HSE06 ΔSCF on r2SCAN geometries predicts that an O atom (of a hydroxyl; neighbours Ga at 1.87 Å (which has 4 O), Ga at 1.90 Å (4 O); H at 1.000 Å; 1.0 Å from the defect) at interstitial H (charge +1; as a hydroxyl; nearest metals Ga at 2.5 Å, Ga at 2.5 Å, Zn at 2.6 Å, In at 2.9 Å and In at 3.2 Å) in amorphous InGaZnO4 of low density (4.75 g/cm³) (remark: a learned potential made the glass; the structure isn't a minimum in HSE06; without the cell's charged background, about 0.2 eV higher per unit of positive charge) has an O 1s core-level binding energy shift relative to the O average in the defect-free film of 2.07 eV.